First-principles data

The (0001) surface of V3C2 [R-3c] (4.6 Å film) was studied in PBEsol+DMFT, where its maximum dynamically screened moment of a d shell in the paramagnetic state equals 0.158 μ_B, its max. instantaneous d moment equals 1.780 μ_B and its quasiparticle mass renormalization equals 1.216. Within PBEsol+DMFT, Rh replacing Zn in zinc-blende ZnS [F$\bar{4}$3m, #216] (6.25% Rh) is found to have a maximum dynamically screened moment of a d shell in the paramagnetic state of 2.300 μ_B and a max. instantaneous d moment of 2.417 μ_B. Within PBEsol+DMFT, a neutral Si-on-Mn antisite in YMnVSi2 [I-4m2] (25-atom cell) is found to have a maximum dynamically screened moment of a d shell in the paramagnetic state of 1.957 μ_B and a max. instantaneous d moment of 2.668 μ_B. orthorhombic ordered Zr$_{0.5}$Ti$_{0.5}$Si$_{2}$ [Pmma, #51] was studied in PBEsol+DMFT, where its maximum dynamically screened moment of a d shell in the paramagnetic state equals 0.073 μ_B, its max. instantaneous d moment equals 1.630 μ_B and its quasiparticle mass renormalization equals 1.057. Within PBEsol+DMFT, a neutral Co-on-Mn antisite in cubic MoMn$_{2}$Co [Fm$\bar{3}$m, #225] (32-atom cell) is found to have a maximum dynamically screened moment of a d shell in the paramagnetic state of 1.627 μ_B and a max. instantaneous d moment of 2.496 μ_B. Sn replacing Ga in a sheet of Ni$_{3}$GaTe$_{2}$ (25% Sn) was studied in PBEsol+DMFT, where its maximum dynamically screened moment of a d shell in the paramagnetic state equals 0.107 μ_B and its max. instantaneous d moment equals 1.003 μ_B. Nb replacing Ta in trigonal ZrTaSe$_{2}$Te$_{2}$ [P$\bar{3}$m1, #164] (25% Nb) was studied in PBEsol+DMFT, where its maximum dynamically screened moment of a d shell in the paramagnetic state equals 0.304 μ_B and its max. instantaneous d moment equals 1.793 μ_B. Within PBEsol+DMFT, a two-dimensional crystal of monoclinic ordered PdSe$_{0.5}$S$_{1.5}$ [Pc, #7] (2 layers) is found to have a maximum dynamically screened moment of a d shell in the paramagnetic state of 0.025 μ_B and a max. instantaneous d moment of 0.828 μ_B. CsMoO3 [P21/m] was studied in PBEsol+DMFT, where its maximum dynamically screened moment of a d shell in the paramagnetic state equals 0.894 μ_B and its max. instantaneous d moment equals 1.662 μ_B. Within PBEsol+DMFT, the (10-11) surface of NaMnCl3 [R-3] (16.2 Å film) is found to have a maximum dynamically screened moment of a d shell in the paramagnetic state of 4.881 μ_B and a max. instantaneous d moment of 4.892 μ_B. Within PBEsol+DMFT, Ag replacing Pt in L12 CrPt$_{3}$ [Pm$\bar{3}$m, #221] (1 in 24) is found to have a maximum dynamically screened moment of a d shell in the paramagnetic state of 3.455 μ_B and a max. instantaneous d moment of 3.716 μ_B. Within PBEsol+DMFT, a neutral Ge-on-Sr antisite in Sr$_{2}$MnGe$_{2}$O$_{7}$ melilite (48-atom cell) is found to have a maximum dynamically screened moment of a d shell in the paramagnetic state of 4.833 μ_B and a max. instantaneous d moment of 4.850 μ_B. Within PBEsol+DMFT, a (100)-oriented tetragonal NiAgCu$_{2}$ surface [I4/mmm, #139] (9.3 Å film) is found to have a maximum dynamically screened moment of a d shell in the paramagnetic state of 0.654 μ_B, a max. instantaneous d moment of 1.006 μ_B and a quasiparticle mass renormalization of 2.473. Within PBEsol+DMFT, Al replacing Ga in tetragonal Pt$_{2}$NiGa [P4/mmm, #123] (1 in 8) is found to have a maximum dynamically screened moment of a d shell in the paramagnetic state of 0.326 μ_B and a max. instantaneous d moment of 1.043 μ_B. Within PBEsol+DMFT, a neutral Pb vacancy in Pb2HfRuO6 [I4/m] (30-atom cell) is found to have a maximum dynamically screened moment of a d shell in the paramagnetic state of 2.387 μ_B and a max. instantaneous d moment of 2.694 μ_B. A neutral Rb self-interstitial in triclinic Rb$_{4}$CuSi$_{2}$O$_{7}$ [P$\bar{1}$, #2] (28-atom cell) was studied in PBEsol+DMFT, where its maximum dynamically screened moment of a d shell in the paramagnetic state equals 0.831 μ_B and its max. instantaneous d moment equals 0.934 μ_B. Within PBEsol+DMFT, orthorhombic IrPdGe$_{2}$ [Pmn2$_{1}$, #31] is found to have a maximum dynamically screened moment of a d shell in the paramagnetic state of 0.020 μ_B, a max. instantaneous d moment of 0.794 μ_B and a quasiparticle mass renormalization of 1.005. Within PBEsol+DMFT, Fe replacing Cd in rhombohedral CdCN$_{2}$ [R$\bar{3}$m, #166] (1 in 13) is found to have a maximum dynamically screened moment of a d shell in the paramagnetic state of 3.799 μ_B and a max. instantaneous d moment of 3.830 μ_B. Within PBEsol+DMFT, Pd replacing Cu in cubic ZrCo$_{4}$Cu [F$\bar{4}$3m, #216] (1 in 4) is found to have a maximum dynamically screened moment of a d shell in the paramagnetic state of 0.605 μ_B and a max. instantaneous d moment of 1.538 μ_B. Within PBEsol+DMFT, Pt replacing Ag in orthorhombic AgMnTiS$_{4}$ [Imma, #74] (1 in 4) is found to have a maximum dynamically screened moment of a d shell in the paramagnetic state of 3.264 μ_B and a max. instantaneous d moment of 3.494 μ_B. Within PBEsol+DMFT, a neutral vacancy on the Pd sublattice (site 1 of 2) in orthorhombic TiFePd$_{4}$ [Cmmm, #65] (36-atom cell) is found to have a maximum dynamically screened moment of a d shell in the paramagnetic state of 2.507 μ_B and a max. instantaneous d moment of 2.714 μ_B. trigonal CoNiW$_{2}$P$_{4}$ [P$\bar{3}$m1, #164] was studied in PBEsol+DMFT, where its maximum dynamically screened moment of a d shell in the paramagnetic state equals 0.080 μ_B, its max. instantaneous d moment equals 1.309 μ_B and its quasiparticle mass renormalization equals 1.120. Within PBEsol+DMFT, the (110) surface of WMo2Cr [F-43m] (8.7 Å film) is found to have a maximum dynamically screened moment of a d shell in the paramagnetic state of 1.094 μ_B, a max. instantaneous d moment of 2.411 μ_B and a quasiparticle mass renormalization of 1.434. B20 NiSi was studied in PBEsol+DMFT, where its maximum dynamically screened moment of a d shell in the paramagnetic state equals 0.000 μ_B and its max. instantaneous d moment equals 0.963 μ_B. tetragonal VNi$_{2}$Si$_{3}$ [P$\bar{4}$m2, #115] was studied in PBEsol+DMFT, where its maximum dynamically screened moment of a d shell in the paramagnetic state equals 0.584 μ_B and its max. instantaneous d moment equals 1.980 μ_B. Within PBEsol+DMFT, a (010)-oriented orthorhombic BaAg$_{2}$VS$_{4}$ surface [I222, #23] (3.5 Å film) is found to have a maximum dynamically screened moment of a d shell in the paramagnetic state of 1.084 μ_B, a max. instantaneous d moment of 1.880 μ_B and a quasiparticle mass renormalization of 2.577. monoclinic TaCo$_{2}$Te$_{3}$ [P2$_{1}$/m, #11] was studied in PBEsol+DMFT, where its maximum dynamically screened moment of a d shell in the paramagnetic state equals 0.988 μ_B, its max. instantaneous d moment equals 1.625 μ_B and its quasiparticle mass renormalization equals 2.071. cubic CrRh$_{3}$ [Pm$\bar{3}$m, #221] was studied in PBEsol+DMFT, where its maximum dynamically screened moment of a d shell in the paramagnetic state equals 1.969 μ_B and its max. instantaneous d moment equals 2.823 μ_B. Within PBEsol+DMFT, orthorhombic AgMnSnSe$_{4}$ [Imma, #74] is found to have a maximum dynamically screened moment of a d shell in the paramagnetic state of 3.235 μ_B and a max. instantaneous d moment of 3.475 μ_B. a (11$\bar{2}$0)-oriented rhombohedral CoCu$_{2}$Al$_{4}$ surface [R$\bar{3}$m, #166] (4.1 Å film) was studied in PBEsol+DMFT, where its maximum dynamically screened moment of a d shell in the paramagnetic state equals 1.103 μ_B, its max. instantaneous d moment equals 1.652 μ_B and its quasiparticle mass renormalization equals 2.192. Within PBEsol+DMFT, Pt substituting for Ni in ScRhNi4 [F-43m] (1 in 16) is found to have a maximum dynamically screened moment of a d shell in the paramagnetic state of 0.228 μ_B and a max. instantaneous d moment of 1.201 μ_B. a (110)-oriented cubic Mn$_{2}$FeGa surface (4.0 Å film) was studied in PBEsol+DMFT, where its maximum dynamically screened moment of a d shell in the paramagnetic state equals 3.406 μ_B and its max. instantaneous d moment equals 3.599 μ_B.